[r2SCAN] AuSnIrSe3 (space group Cmcm, orthorhombic): imaginary dielectric function ε2 (interband only) at 0.5 eV = 18, imaginary dielectric function ε2 (interband only) at 0.75 eV = 11, imaginary dielectric function ε2 (interband only) at 1 eV = 8.9, imaginary dielectric function ε2 (interband only) at 1.25 eV = 12, imaginary dielectric function ε2 (interband only) at 1.5 eV = 15, imaginary dielectric function ε2 (interband only) at 2 eV = 17
[r2SCAN] Ni2RhZn2 (space group C2/m, monoclinic): imaginary dielectric function ε2 (interband only) at 0.5 eV = 76, imaginary dielectric function ε2 (interband only) at 0.75 eV = 55, imaginary dielectric function ε2 (interband only) at 1 eV = 38, imaginary dielectric function ε2 (interband only) at 1.25 eV = 38, imaginary dielectric function ε2 (interband only) at 1.5 eV = 34, imaginary dielectric function ε2 (interband only) at 2 eV = 20
[r²SCAN+rVV10] BiSbP (space group P-1, triclinic): imaginary dielectric function ε2 (interband only) at 0.5 eV = 51, imaginary dielectric function ε2 (interband only) at 0.75 eV = 34, imaginary dielectric function ε2 (interband only) at 1 eV = 29, imaginary dielectric function ε2 (interband only) at 1.25 eV = 31, imaginary dielectric function ε2 (interband only) at 1.5 eV = 31, imaginary dielectric function ε2 (interband only) at 2 eV = 28
[r2SCAN] Mg2Pt3Ge (space group P63/mmc): imaginary dielectric function ε2 (interband only) at 3 eV = 11, imaginary dielectric function ε2 (interband only) at 5 eV = 6.6
[r2SCAN] Ti4PdZn (space group P4/mmm, tetragonal): imaginary dielectric function ε2 (interband only) at 3 eV = 12, imaginary dielectric function ε2 (interband only) at 5 eV = 7.9
[r2SCAN] Y6Ag5Ga (space group Cmmm): imaginary dielectric function ε2 (interband only) at 0.5 eV = 82, imaginary dielectric function ε2 (interband only) at 0.75 eV = 46, imaginary dielectric function ε2 (interband only) at 1 eV = 26, imaginary dielectric function ε2 (interband only) at 1.25 eV = 15, imaginary dielectric function ε2 (interband only) at 1.5 eV = 11, imaginary dielectric function ε2 (interband only) at 2 eV = 9.5
[r2SCAN] CaPt2Si3 (space group C2/m, monoclinic): imaginary dielectric function ε2 (interband only) at 0.5 eV = 36, imaginary dielectric function ε2 (interband only) at 0.75 eV = 33, imaginary dielectric function ε2 (interband only) at 1 eV = 32, imaginary dielectric function ε2 (interband only) at 1.25 eV = 30, imaginary dielectric function ε2 (interband only) at 1.5 eV = 25, imaginary dielectric function ε2 (interband only) at 2 eV = 21
[r2SCAN] La3Pt8Sn (space group R3m): imaginary dielectric function ε2 (interband only) at 0.5 eV = 89, imaginary dielectric function ε2 (interband only) at 0.75 eV = 48, imaginary dielectric function ε2 (interband only) at 1 eV = 27, imaginary dielectric function ε2 (interband only) at 1.25 eV = 22, imaginary dielectric function ε2 (interband only) at 1.5 eV = 22, imaginary dielectric function ε2 (interband only) at 2 eV = 26
[r2SCAN] Ca2AuZn3Ge4 (space group P-4m2, tetragonal): imaginary dielectric function ε2 (interband only) at 0.5 eV = 76, imaginary dielectric function ε2 (interband only) at 0.75 eV = 37, imaginary dielectric function ε2 (interband only) at 1 eV = 24, imaginary dielectric function ε2 (interband only) at 1.25 eV = 18, imaginary dielectric function ε2 (interband only) at 1.5 eV = 15, imaginary dielectric function ε2 (interband only) at 2 eV = 19
[r2SCAN] Sr2MgCu4Ga3 (space group P-4m2, tetragonal): imaginary dielectric function ε2 (interband only) at 3 eV = 5.9, imaginary dielectric function ε2 (interband only) at 5 eV = 4.4
[r2SCAN] Pt3AlSi5 (space group C2/c): imaginary dielectric function ε2 (interband only) at 0.5 eV = 39, imaginary dielectric function ε2 (interband only) at 0.75 eV = 29, imaginary dielectric function ε2 (interband only) at 1 eV = 27, imaginary dielectric function ε2 (interband only) at 1.25 eV = 18, imaginary dielectric function ε2 (interband only) at 1.5 eV = 13, imaginary dielectric function ε2 (interband only) at 2 eV = 8.7
[r2SCAN] CuAgZnAl (space group P4mm, tetragonal): imaginary dielectric function ε2 (interband only) at 3 eV = 15, imaginary dielectric function ε2 (interband only) at 5 eV = 4.0
[r2SCAN] SrEuZrTiO6 (space group F-43m, cubic): imaginary dielectric function ε2 (interband only) at 0.5 eV = 4.4, imaginary dielectric function ε2 (interband only) at 0.75 eV = 4.6, imaginary dielectric function ε2 (interband only) at 1 eV = 2.8, imaginary dielectric function ε2 (interband only) at 1.25 eV = 1.5, imaginary dielectric function ε2 (interband only) at 1.5 eV = 0.47, imaginary dielectric function ε2 (interband only) at 2 eV = 0.00
[r2SCAN] Sc3IrPd2 (space group P4/mmm, tetragonal): imaginary dielectric function ε2 (interband only) at 0.5 eV = 49, imaginary dielectric function ε2 (interband only) at 0.75 eV = 33, imaginary dielectric function ε2 (interband only) at 1 eV = 28, imaginary dielectric function ε2 (interband only) at 1.25 eV = 17, imaginary dielectric function ε2 (interband only) at 1.5 eV = 11, imaginary dielectric function ε2 (interband only) at 2 eV = 8.6
[r2SCAN] Nb2VGe2 (space group P4/mbm): imaginary dielectric function ε2 (interband only) at 0.5 eV = 63, imaginary dielectric function ε2 (interband only) at 0.75 eV = 58, imaginary dielectric function ε2 (interband only) at 1 eV = 44, imaginary dielectric function ε2 (interband only) at 1.25 eV = 34, imaginary dielectric function ε2 (interband only) at 1.5 eV = 27, imaginary dielectric function ε2 (interband only) at 2 eV = 20
[r2SCAN] LaPt4Zn2Al (space group R-3m, rhombohedral): imaginary dielectric function ε2 (interband only) at 3 eV = 9.6, imaginary dielectric function ε2 (interband only) at 5 eV = 6.7
[r2SCAN] RhAuZn4 (space group Immm, orthorhombic): imaginary dielectric function ε2 (interband only) at 0.5 eV = 61, imaginary dielectric function ε2 (interband only) at 0.75 eV = 59, imaginary dielectric function ε2 (interband only) at 1 eV = 38, imaginary dielectric function ε2 (interband only) at 1.25 eV = 28, imaginary dielectric function ε2 (interband only) at 1.5 eV = 16, imaginary dielectric function ε2 (interband only) at 2 eV = 9.7
[r²SCAN+rVV10] Pt2S3 (space group R-3m, rhombohedral): imaginary dielectric function ε2 (interband only) at 3 eV = 14, imaginary dielectric function ε2 (interband only) at 5 eV = 4.7
[r2SCAN] PdCu3Ga8 (space group Pm-3m, cubic): imaginary dielectric function ε2 (interband only) at 0.5 eV = 133, imaginary dielectric function ε2 (interband only) at 0.75 eV = 84, imaginary dielectric function ε2 (interband only) at 1 eV = 32, imaginary dielectric function ε2 (interband only) at 1.25 eV = 18, imaginary dielectric function ε2 (interband only) at 1.5 eV = 15, imaginary dielectric function ε2 (interband only) at 2 eV = 19
[r2SCAN] Mg8InGa2 (space group P-1, triclinic): imaginary dielectric function ε2 (interband only) at 0.5 eV = 169, imaginary dielectric function ε2 (interband only) at 0.75 eV = 98, imaginary dielectric function ε2 (interband only) at 1 eV = 64, imaginary dielectric function ε2 (interband only) at 1.25 eV = 52, imaginary dielectric function ε2 (interband only) at 1.5 eV = 39, imaginary dielectric function ε2 (interband only) at 2 eV = 18
[r2SCAN] MnNi5Al4 (space group P4/mmm, tetragonal): imaginary dielectric function ε2 (interband only) at 0.5 eV = 42, imaginary dielectric function ε2 (interband only) at 0.75 eV = 19, imaginary dielectric function ε2 (interband only) at 1 eV = 21, imaginary dielectric function ε2 (interband only) at 1.25 eV = 16, imaginary dielectric function ε2 (interband only) at 1.5 eV = 10, imaginary dielectric function ε2 (interband only) at 2 eV = 8.7
[r2SCAN] Cu3GeSe3S (space group Cm, monoclinic): imaginary dielectric function ε2 (interband only) at 3 eV = 4.6, imaginary dielectric function ε2 (interband only) at 5 eV = 7.2
[r2SCAN] PdO2 (space group P42/mnm): imaginary dielectric function ε2 (interband only) at 3 eV = 9.9, imaginary dielectric function ε2 (interband only) at 5 eV = 10
[r2SCAN] Co5Si (space group Cmmm, orthorhombic): imaginary dielectric function ε2 (interband only) at 3 eV = 15, imaginary dielectric function ε2 (interband only) at 5 eV = 6.0